First-principles data

Q: What does hybrid DFT (HSE06) give for orthorhombic La₁₂Ni₆O₂₅ (space group C222)?
A: The maximum absolute site-projected moment within Ni spheres is 1.55 Bohr magnetons.

Task: estimate the DFT (r2SCAN) result for trigonal Cu₂Zn₇ (space group P3̄1m).
Answer: imaginary part of the dielectric constant due to interband transitions at 3 eV 7.1 and imaginary part of the dielectric constant due to interband transitions at 5 eV 4.5

Q: What does DFT (r2SCAN) give for tetragonal Co₂Nb₈RhSb₄ (space group I4̄2m)?
A: The volume is 18.0 A^3/atom.

Q: What does DFT (r2SCAN) give for orthorhombic CuNi₃S₈Sn₂ (space group Imm2)?
A: The average Cu Bader charge is 0.61 e, the average Ni Bader charge is 0.80 e, the average Sn Bader charge is 1.67 e and the average S Bader charge is -0.80 e.